crystal	case	method	remark	result
the reaction MoOCl4* + Si* → MoOCl3* + SiCl* on Si-terminated tetragonal MoSi2(112)	-	optB88-vdW//rev-vdW-DF2	this method puts whole depositions too far uphill; the surface itself rearranges	reaction energy (each species adsorbed separately) -0.66 eV
α-cristobalite SiO2(101) with 4.9 Si-H per nm²	surface Si atom (bonded to H and 3 O; 0.5 Å below the surface's top heavy atom; one of 4 alike)	r²SCAN ΔSCF on r²SCAN+rVV10 geometries	its lab check passed, but had no case like this	core-level Si 2p3/2 binding energy (from the vacuum level, calibrated to one measured line) 108.01 eV; core-level Si 2p3/2 binding-energy shift (relative to the substrate's own line) -0.37 eV; initial-state part of the Si 2p3/2 shift (relative to the substrate's own line) -0.40 eV; final-state (screening) part of the Si 2p3/2 shift (relative to the substrate's own line) 0.03 eV
amorphous InZnO_x (In/Zn = 1/5)	O atom (bonded to 1 In and 4 Zn; 2.71 Å from the defect) at an O vacancy holding two H (charge 0; as two H on metals; the missing O was bonded to 3 In; nearest metals In at 2.0 Å, In at 2.3 Å, In at 2.8 Å, Zn at 3.5 Å and Zn at 3.6 Å)	DFT-r2SCAN	such values missed their lab check; a learned potential made the glass	quadrupole coupling C_Q of ¹⁷O 1.57 MHz; field-gradient asymmetry η 0.59
fcc gold(111) / fcc copper(111)	listed from the bottom up, matched at 3:4 surface cells, strained by up to 0.1%, each crystal's close-packed rows turned from the last one's by 30°	RPBE	the same calculation in r2SCAN missed its lab check; an idealized interface	work of adhesion (between the lower Au and the upper Cu) 1.48 J/m²
In-Ga-Zn oxide (amorphous, 5:1:6 metal atomic ratio)	O atom (bonded to 1 In and 3 Zn; 2.53 Å from the defect) at an O vacancy (charge +2; the missing O was bonded to 1 In and 3 Zn; nearest metals Zn at 2.0 Å, In at 2.3 Å, Zn at 2.4 Å, Zn at 2.5 Å and In at 3.6 Å)	DFT-r2SCAN	not checked against measurements; a learned potential made the glass; without the cell's charged background, about 0.2 eV higher per unit of positive charge; with the core hole its sign may differ	initial-state O 1s binding-energy shift (relative to its element's mean in the defect-free film) 0.58 eV; initial-state O 1s binding-energy shift (relative to the same atom without the defect) 0.64 eV
H⁺ fragment ion production via e⁻ + HCNH → HNC + H⁺ + 2e⁻ in the gas phase	parent molecule: iminomethyl radical	PBE0-D3(BJ)//ωB97X-D3(BJ)	not checked against measurements	thermochemical threshold energy at 0 K 15.19 eV
gaseous Ru(allyl)Cl(CO)2	name: (allyl)dicarbonylchlororuthenium	ωB97M-V without VV10//ωB97X-D3(BJ)	-	dipole moment 3.51 D
InGaZnO$_{4}$ with an amorphous structure	Zn atom (neighbours O at 1.94, 1.99 and 2.12 Å; H at 1.54 Å; nearest metal Zn at 3.05 Å; 1.54 Å from the defect) at an O vacancy holding one H (charge -1; as H on metal; the missing O was bonded to 2 Ga and 2 Zn; nearest metals Zn at 2.0 Å, Ga at 2.0 Å, Zn at 2.0 Å, Ga at 2.4 Å and Zn at 3.3 Å)	HSE06 on r²SCAN geometries	such values missed their lab check; a learned potential made the glass; metals trap two of the electrons, and in HSE06 such forms are almost never as stable as charge +1	quadrupole coupling C_Q of ⁶⁷Zn -31.8 MHz; field-gradient asymmetry η 0.69
tBuOH adsorbed on bare Rh(111)	coverage 1.01 per nm², intact	r²SCAN+rVV10	-	net Bader charge on the adsorbate 0.05 e; work function change on adsorption -1.22 eV
Ni(CH2CHCH)Cp adsorbed on Si-terminated NiSi2(111)	-	optB88-vdW//rev-vdW-DF2	the same calculation in rev-vdW-DF2 missed its lab check	formation energy (against Ni(s), CH4(g) and H2(g)) 7.82 eV
Cl-terminated Si(001)-(2×1) stepped surface whose SB step edges are rebonded	reaction Ge2H6(g) + Cl* → GeH3* + GeH3Cl(g) (exchange with a surface group; the two bonds swap partners) at a surface Si atom that is rebonded to a step, 4.73 nm² cell	rev-vdW-DF2//r²SCAN+rVV10	not checked against measurements	activation barrier (from the adsorbed state) 2.06 eV; transition-state energy (relative to the separated reactants) 1.76 eV; overall barrier (largest rise from any state to a later one, desorption included) 2.06 eV
3C-carborundum	point defect Rh$_{Si}$	r²SCAN with HSE06 band edges + a polaron self-interaction correction	-	zero phonon line (hole capture at charge 0) 1.52 eV; relaxation energy (hole capture at charge 0) 0.27 eV; mean phonon energy (hole capture at charge 0) 83 meV; lower bound on the Huang Rhys factor (hole capture at charge 0) 3.3; classical barrier to nonradiative capture (hole capture at charge 0) 1.44 eV; emission width at 300 K (hole capture at charge 0) 0.37 eV